{"formula": "PdNiGe2", "sg": "Pmn21", "case": "(100) surface, 5.3 Å film", "xc": "DFT-PBE", "density of states within about 0.2 eV of the Fermi level [states/eV per atom]": 0.441}
{"formula": "bcc tantalum", "case": "(001) surface plane, 5.0 Å film", "xc": "DFT-PBEsol", "density of states within about 0.2 eV of the Fermi level [states/eV per atom]": 0.773}
{"formula": "intermetallic Cu6Zn", "sg": "#166", "case": "(11-20) surface plane, 3.8 Å film", "xc": "DFT-PBEsol", "density of states within about 0.2 eV of the Fermi level [states/eV per atom]": 0.353}
{"formula": "AuCd-type MoPt", "xc": "r2SCAN+rVV10", "density of states within about 0.2 eV of the Fermi level [states/eV per atom]": 0.640, "mean Fermi velocity [10⁵ m/s]": 4.099}
{"formula": "delta-tungsten mononitride", "case": "(11-20) surface plane, 5.7 Å film", "xc": "DFT-r2SCAN", "density of states within about 0.2 eV of the Fermi level [states/eV per atom]": 0.237}
{"formula": "Ta2AsP", "sg": "P-6m2", "case": "(11-20) surface, 8.3 Å film", "xc": "DFT-PBEsol", "density of states within about 0.2 eV of the Fermi level [states/eV per atom]": 0.471}
{"formula": "B1 lanthanum monoselenide", "case": "(001) surface plane, 9.2 Å film", "xc": "DFT-PBE", "density of states within about 0.2 eV of the Fermi level [states/eV per atom]": 0.514}
{"formula": "intermetallic LiGa3", "sg": "#221", "xc": "DFT-PBEsol", "density of states within about 0.2 eV of the Fermi level [states/eV per atom]": 0.343, "mean Fermi velocity [10⁵ m/s]": 12.38}
{"formula": "CuNiTe2 (copper nickel telluride)", "case": "film, in (10-10) orientation,, about 7 Å thick, with S for the outermost Te", "xc": "PW91", "density of states within about 0.2 eV of the Fermi level [states/eV per atom]": 0.747}
{"formula": "intermetallic PdZn", "sg": "#166", "xc": "DFT-PBEsol", "density of states within about 0.2 eV of the Fermi level [states/eV per atom]": 0.368, "mean Fermi velocity [10⁵ m/s]": 8.128}
{"formula": "LaAu2", "case": "(110) film, about 8 Å thick, with In for the outermost Au", "xc": "DFT-PBE", "density of states within about 0.2 eV of the Fermi level [states/eV per atom]": 0.976}
{"formula": "ordered NiGe0.5Si0.5", "sg": "#26", "xc": "DFT-PBE", "density of states within about 0.2 eV of the Fermi level [states/eV per atom]": 0.305}